Simulation summary

Br2ICl (space group C2/m), +1.5% biaxial strain in the (001) plane | rVV10 (remark: doubtful: it relaxed to a cell whose proportions differ from the given one's by over 8%) | lowest optical phonon at the zone centre (negative if imaginary) 26.95 cm⁻¹
Cs$_{2}$Ag$_{2}$HfSe$_{3}$S (space group P1) | hybrid DFT (HSE06) | calculated smallest direct gap 3.310 eV
CaRhSn3 (space group I4mm) | optB88-vdW | density of states within about 0.2 eV of the Fermi level 0.392 states/eV per atom
Al$_{3}$B$_{2}$As$_{5}$ (space group R3m) | DFT (r2SCAN) | calculated band gap 0.75 eV
Ba$_{2}$TiTaO$_{6}$ (space group P4/mmm) | DFT-PBEsol | energy of formation -3.15 eV/atom
Na3AuO (space group Pm-3m), +1% biaxial strain in the (001) plane | WC | energy relative to the unstrained cell 1.041 meV/atom | mean in-plane stress, positive in tension 0.885 GPa
ordered Cd$_{0.5}$Zn$_{0.5}$GeBi$_{2}$ (space group I$\bar{4}$), -4.5% biaxial strain in the (001) plane | rSCAN | calculated band gap 0.00 eV
V4AuC2S (space group P-6m2) | DFT (r2SCAN) | volume 11.8 Å³/atom